Crystal; Space group; Case; Functional; Remark; Result
Sc-substituted polar orthorhombic HfO2 with Sc on 6.25% of cation sites and 1.56% of the O sites vacant to compensate it; -; (111) film, 0% biaxial strain, Hf30Sc2O63 SQS cell, homogeneous polarization switching via Pbcm with O crossing the cation planes; r2SCAN+rVV10; "this method missed its lab check; real films switch at far lower fields"; "forward-switching intrinsic E_c, from the steepest gradient of the energy–polarization path 18.8 MV/cm; intrinsic coercive field from the maximum slope of the switching path, backward 18.1 MV/cm"
Mo/o-Hf0.5Zr0.5O2/Mo stack in short circuit ((001)-oriented Pca2_1 film, (110)-oriented metal); -; 8 cation planes thick, ordered alloy, bcc Mo strained to fit the film, abrupt single-domain model, polarization counted from cubic fluorite, with Nb in place of all the outermost cations and 1/2 O added for each outermost cation at its top interface, polarized toward the top interface; TASK on r2SCAN+rVV10 geometries; not checked against measurements; out-of-plane electric field E_z inside the film (negative if antiparallel to P) 1.1 MV/cm
h-BN; P6_3/mmc; N–B complex (N_B–B_N), at the measured lattice, charge 0, atom: B with 2 N at 1.41 to 1.45 Å and 1 B at 1.67 Å, 1.6 Å from the defect; DFT (r2SCAN); the vacancy's electrons may be shared out unevenly; "ground-state q_Bader(B) 1.40 e; shift in the QTAIM atomic charge of B from its value in the defect-free crystal -0.82 e"
tellurobismuthite (Bi2Te3); -; Ag replacing Bi (Ag_Bi), dopant-favourable growth limit, (Δμ_Ag, Δμ_Bi) = (-0.12, -0.67) eV with respect to the elements; r2SCAN+rVV10 with HSE06 band edges; not checked against measurements; "E_form at the VBM (q = -1) 1.18 eV; E_form at the VBM (q = -2) 1.23 eV; midgap formation energy 0.38 eV"
chd adsorbed on Mo(110) precovered with 1.7 C6H6 per nm²; -; 1.75 nm² cell, chd: 1,3-cyclohexadiene; optB88-vdW//rev-vdW-DF2; the same calculation in rev-vdW-DF2 missed its lab check on clean surfaces; adsorption energy ΔE_ads (exothermic negative) -2.30 eV
the gas-phase dissociative electron attachment e⁻ + WCp(NO) → WCp⁻ + NO; -; -; CCSD(T)//ωB97X-D3(BJ); "not checked against measurements; some of this molecule's thresholds have a large triples correction; a ground state's spin is unsure"; thermochemical threshold at 0 K 2.79 eV
β-Si3N4(0001) functionalized with 6.0 NH2 and 6.0 NH per square nanometer; -; "reaction N-Zr(NH2)2(NMe2)* + NH3 → N-Zr(NH2)3* + HNMe2 (co-reactant's ligand exchange; following N-H* + Zr(NMe2)4 → N-Zr(NMe2)3* + HNMe2 and then N-Zr(NMe2)3* + NH3 → N-Zr(NH2)(NMe2)2* + HNMe2 and then N-Zr(NH2)(NMe2)2* + NH3 → N-Zr(NH2)2(NMe2)* + HNMe2; the grafted Zr is bonded to one N, one NH and one NH2 of the surface), in-plane supercell area of 1.50 nm²"; rev-vdW-DF2//r2SCAN+rVV10; r2SCAN+rVV10 missed its lab check on barriers; "intrinsic activation energy (adsorbed state to transition state) 0.84 eV; ΔE‡ relative to separated reactants 0.16 eV; reverse barrier from the adsorbed products 0.38 eV; overall ΔE‡ including the desorption step (greatest rise from any state to any that follows it) 0.92 eV"
a 3-atom Pt cluster on bare RuAl(110); -; lowest form found, unreacted with the surface; RPBE; the same calculation in r2SCAN+rVV10 missed its lab check; "energy released per atom when isolated adatoms aggregate into the cluster (positive if exothermic) 0.12 eV; adatom detachment energy (one atom, final state an isolated adatom) 0.37 eV; ΔE per atom relative to bulk metal -0.15 eV; E_bind per atom, free-atom reference (positive = stable) 4.97 eV"
hydroxylated w-ZnO(0001) with a bridging OH coverage of 5.6 nm⁻²; -; "surface O atom (bonded to H and Zn, and to Cl of the adsorbate; donating an H bond to O; 0.5 Å above the adsorbate-free surface's top heavy atom) beside intact adsorbed ClF3, adsorption density 0.92 nm⁻²"; r2SCAN+rVV10; "the slab has an unscreened polarization field; partly dissociated, with a bond stretched by over 18%; at best metastable, as a reacted form is lower; a bond of the surface opens"; "r(O-H) 1.03 angstrom; r(O-Zn) 2.08 angstrom; interatomic distance of the O-Cl bond (substrate to adsorbate) 1.79 angstrom; donated H-bond length (H···O) 1.55 angstrom"
amorphous In-Ga oxide (In:Ga = 1:1); -; "O atom (bonded to 3 In and 1 Ga; to 2 In and 1 Ga without the defect; 3.78 Å from the defect) at interstitial H (charge -1; as a hydroxyl; nearest metals Ga at 2.4 Å, In at 2.5 Å, In at 2.6 Å, Ga at 2.6 Å and Ga at 2.8 Å)"; HSE06 on r2SCAN geometries; "such values missed their lab check; a learned potential made the glass; it may ionize in a larger cell; metals trap two of the electrons, and in HSE06 such forms are almost never as stable as charge +1; includes a lasting rearrangement of the glass"; ¹⁷O QCC (C_Q) -3.50 MHz
ZrI4/SiCl4/H2 thermal ALD of ZrSi2 on the Si-terminated ZrSi2(021) surface (axes c < a < b); -; doses: 10 Pa for 2 s then 100 Pa for 10 s then 100 Pa for 10 s, with 5 s purges; a mean-field microkinetic model on rev-vdW-DF2 (worse than guessing on published processes); "this model missed its lab check; some by-products' volatility is assumed; no growth of ZrSi2; that may be false, as this functional puts deposition too far uphill; not yet steady"; "net areal density of Si atoms added per cycle at 300 °C 0.0064 atoms/nm²; net areal density of Zr atoms added per cycle at 300 °C 0.00 atoms/nm²"
wurtzite GaN; P63mc; F on N's site next to a vacancy of Ga, charge +1, Cs symmetry, atom: the defect's F, with 3 Ga as neighbours; DFT (r2SCAN); the ground state's spin is unsure; "largest wavenumber from the one-atom partial Hessian (rest of the lattice frozen) 298 cm⁻¹; ν̃_E (intermediate-stiffness axis, all other atoms fixed) 283 cm⁻¹; single-atom vibrational frequency in the softest direction with all other atoms frozen 232 cm⁻¹"
amorphous HfO2 surface with OH at an areal density of 6.7 nm⁻²; -; "surface O atom (bonded to 2 H and Hf; donating 2 H bonds to O; 2.9 Å below the adsorbate-free surface's top heavy atom) beside reacted BuPO3H2 (split into C4H10O3P (on Hf) and H (on O)), adsorption density 0.42 nm⁻²"; HSE06 ΔSCF on r2SCAN+rVV10 geometries; "its lab check passed, but had no case like this; one small patch, and a learned potential made the glass; other products may be lower"; "E_B(O 1s) (adsorbate-free surface E_vac = 0, calibrated to one experimental line) 536.89 eV; XPS chemical shift of O 1s from the substrate component 2.55 eV"
vitreous Y2O3; -; one H2 molecule, static structure, most stable location in one simulation box, center-to-nearest-atom distance in undisturbed glass: 1.78 Å, shortest contact: H···O 1.99 Å; r2SCAN+rVV10; "a learned potential made the glass; bonds of the glass change; for the intact gas, which may also react with the glass; counted from a lower form of the glass"; "highest harmonic vibrational wavenumber of the guest in the rigid glass 3970 cm⁻¹; ω_harm of the guest (2nd highest mode, fixed host) 870 cm⁻¹; 3rd highest harmonic frequency from the guest-only partial Hessian 730 cm⁻¹; 4th highest harmonic normal-mode frequency of the gas species with the glass network fixed 570 cm⁻¹; 5th highest harmonic normal-mode frequency of the gas species with the glass network fixed 440 cm⁻¹; 6th highest harmonic normal-mode frequency of the gas species with the glass network fixed 360 cm⁻¹"
CH2CH2OH adsorbed on Rh(111) precovered with 1.9 (Cp) per nm²; -; 1.57 nm² cell; optB88-vdW//rev-vdW-DF2; "the same calculation in rev-vdW-DF2 missed its lab check on clean surfaces; the clean surface's cell may differ in width"; ΔE_ads relative to the clean surface (positive = weaker adsorption) 0.11 eV
low-cristobalite SiO2(101) carrying 4.9 single (Q³) SiOH groups per 100 Å²; -; reaction O-H* + SnBr4 → O-SnBr3* + HBr (first ligand exchange), in-plane supercell area of 1.63 nm²; transition-state theory on r2SCAN+rVV10; "this method missed its lab check on barriers; the products lie above the transition state"; "log_10 r for barrier crossing from the gas phase (r in s⁻¹ per unoccupied site, p = 1 Torr, T = 100 °C) -3.2; log_10 r for barrier crossing from the gas phase (r in s⁻¹ per unoccupied site, p = 1 Torr, T = 200 °C) -2.8; log_10 r for barrier crossing from the gas phase (r in s⁻¹ per unoccupied site, p = 1 Torr, T = 300 °C) -2.5; log_10 r for barrier crossing from the gas phase (r in s⁻¹ per unoccupied site, p = 1 Torr, T = 400 °C) -2.3; log10(k/s⁻¹) from the adsorbed state at 100 °C 2.3; log10(k/s⁻¹) from the adsorbed state at 200 °C 4.3"